* LiMoCl6 (R-3): DFT (PBEsol) compression modulus 18 GPa
* trigonal Ga₂Cu₂MgSr (No. 164): PET-OMAD-S (machine-learned potential) compression modulus 56 GPa
* orthorhombic CSi₅ (No. 44): DFT (r2SCAN) compression modulus 119 GPa
* cubic SnPt₇ (No. 225): hybrid DFT (HSE06) compression modulus 248 GPa
* tetragonal ZnAuCuGeS₄ (No. 82): DFT (PBEsol) compression modulus 82 GPa
* tetragonal IrPt₃Si₂ (No. 115): DFT (PBEsol) compression modulus 247 GPa
* hexagonal PdNbGe (No. 189): DFT (PBEsol) compression modulus 198 GPa
* trigonal In₂V₃TaC₂ (No. 156): PET-MAD-S 1.6 (machine-learned potential) compression modulus 139 GPa
* trigonal Ga₃NiSc₂ (No. 156): DFT (PBEsol) compression modulus 97 GPa
* ZrScFePd (I4/mmm): PET-OMat-S (machine-learned potential) compression modulus 121 GPa
* tetragonal AuSr₂ (No. 139): SevenNet-l3i5 (machine-learned potential) compression modulus 26 GPa
* trigonal TiZrHf₂N₄ (No. 156): PET-OMAD-S (machine-learned potential) compression modulus 248 GPa
* rhombohedral CdMgSi₂S₆ (No. 146): DFT (PBEsol) compression modulus 85 GPa
* cubic barium aluminum tantalate (No. 225): DFT (PBEsol) compression modulus 176 GPa
* Ti2NbMoN2 (Imm2): DFT (PBEsol) compression modulus 193 GPa
* RbK4AuP2 (R-3m): MACE-MPA-0+D3(BJ) (machine-learned potential) compression modulus 24 GPa
* tetragonal GaSrSi (No. 109): DFT (PBEsol) compression modulus 56 GPa
* rhombohedral RhV₂C (No. 166): DFT (PBEsol) compression modulus 261 GPa
* orthorhombic SnNi₂Zr₂ (No. 65): DFT (PBEsol) compression modulus 132 GPa
* monoclinic SnCO₂Cl (No. 12): DFT (PBEsol) compression modulus 14 GPa
* cubic Ru₄Cr₃V (No. 229): DFT (PBEsol) compression modulus 261 GPa
* ZrCuNi3Ga (R3m): PET-OMat-S (machine-learned potential) compression modulus 154 GPa
* triclinic SrB₂ZrS₃O₃ (No. 1): hybrid DFT (HSE06) compression modulus 58 GPa
* tetragonal AlZn₂AgSe₄ (No. 121): PET-OMAD-S (machine-learned potential) compression modulus 61 GPa
* hexagonal AlV₄C₂P (No. 187): PET-OMAD-S (machine-learned potential) compression modulus 188 GPa
* Cd2Si2AsP3 (C2): PET-MAD-S 1.6 (machine-learned potential) compression modulus 74 GPa
* trigonal AlGeO₃ (No. 162): optPBE-vdW compression modulus 130 GPa
* KAgHfF6 (P312): PET-MAD-S 1.6 (machine-learned potential) compression modulus 24 GPa
* cubic HfRu₄Si₃ (No. 229): PET-OMAD-S (machine-learned potential) compression modulus 246 GPa
* monoclinic CdCu₂SiSTe₂Se (No. 8): DFT (PBEsol) compression modulus 64 GPa
* tetragonal NbWSi₂ (No. 99): PET-OMAD-S (machine-learned potential) compression modulus 194 GPa
* rhombohedral Mg₅SSe₄ (No. 160): PET-OMat-S (machine-learned potential) compression modulus 46 GPa